Crystal; Space group; Theory; Remark; Volumetric mass density [g/cm3]; Mean NN distance [Å]; Ga–neighbour distance averaged over the 3 closest atoms [Å]
TiGa2; Cmmm; r2SCAN; doubtful: the cells may differ in a second way, such as a distortion that only some of them made, so their differences needn't come from the stated change; 6.647; 2.550; 2.521